Compound; Symmetry; System; Theory; Result
NiFe; R-3m; (11-20) surface, 8.8 Å film; PW91; "near-Fermi-level density of states (DOS, window half-width ≈ 0.2 eV) 1.107 states/eV per atom; spin polarisation near the Fermi level -63.04 %; max. atomic spin moment m_s 2.923 Bohr magnetons"
(11-20) tantalum monophosphide surface; P-6m2; 9.9 Å slab; WC; near-Fermi-level density of states (DOS, window half-width ≈ 0.2 eV) 0.471 states/eV per atom